DFT results

amorphous gallium zinc oxide with an atomic Ga:Zn ratio of 1:2, Zn atom (neighbours O at 1.89, 1.95, 1.97 and 2.08 Å; nearest metal Ga at 3.04 Å; 4.85 Å from the defect) at an O vacancy (charge +1; the missing O was bonded to 2 Ga and 2 Zn; nearest metals Ga at 1.7 Å, Zn at 2.4 Å, Zn at 2.7 Å, Ga at 2.9 Å and Zn at 3.3 Å) | r2SCAN meta-GGA (remark: a learned potential made the glass; it may ionize in a larger cell; this form is never the stable one in HSE06) | s-orbital spin population in the atom's PAW sphere: 0.003 electrons | α minus β p-electron population in the atom's PAW sphere: 0.002 electrons | d-projected spin population within the atomic PAW sphere: 0.002 electrons
InGaZnO₄ with an amorphous structure, O atom (bonded to 1 In, 1 Ga and 2 Zn; 3.94 Å from the defect) at interstitial H (charge -1; as a hydroxyl; nearest metals Zn at 2.6 Å, Ga at 2.7 Å, In at 2.7 Å, Zn at 2.8 Å and Ga at 2.8 Å) | LAK on r2SCAN geometries (remark: such values missed their lab check; a learned potential made the glass; metals trap two of the electrons, and in HSE06 such forms are almost never as stable as charge +1; the sign means little, as η is near 1) | C_Q (e²qQ/h) of ¹⁷O: -2.22 MHz
Pt (Fm3̄m, cubic), sheared along [11̄0] on (111), cell otherwise free to relax | GGA-PBEsol (remark: not checked against measurements; sensitive to the electronic smearing) | critical engineering shear strain at the stress peak: 5.6 %
germanium (space group Fd-3m) substitutionally doped with bismuth to 3.4×10²⁰ atoms/cm³ (0.781 atomic percent), neutral dopants in a periodic supercell, undoped r2SCAN lattice parameters, without SOC, CBM taken at L | HSE06 on r2SCAN geometries (remark: not checked against measurements) | scattering potential of the dopant for conduction electrons (product of cell volume and r.m.s. matrix element, wave vector change 0.96 Å⁻¹, 0.02 eV from the band edge): 42 eV Å³